At the evGW0@r²SCAN level, TiSiC2 in P-4m2 (+1% uniaxial strain along [001]) shows a calculated bandgap of 0.93 eV.
According to r²SCAN, ZrPtGa in P63/mmc (-0.75% uniaxial strain along [11-20]) has a volume of 17.1 Å3/atom.
At the r²SCAN level, the strontium calcium tin oxide Sr3CaSn2O8 in #6 shows a static dielectric constant κ of 11.8.
At the PBEsol level, ordered CaS0.5Se0.5 in #123 (-0.75% (001) biaxial strain) shows a volume of 23.5 Å3/atom.
Measurements on CsPbI3 (phase not stated) find a refractive index of 2.46 (at 435 nm). According to SG4, the cesium lead iodide CsPbI3 in #63 (remark: doubtful) has an average electronic part of the relative permittivity of 4.949 and a n_avg (long-wavelength limit, mean over directions) of 2.225.
At the HISS level, SiGe4C in #156 (remark: without LO-TO splitting) shows a highest Γ-point phonon frequency of 692 cm^-1.
According to GW (G₀W₀@r²SCAN), Sr2CuInO3Te in #129 has a calculated Eg (direct) of 1.091 eV.
According to LDA, In2Ga3AsP4 in #44 has an average electron effective mass of 0.05 mₑ.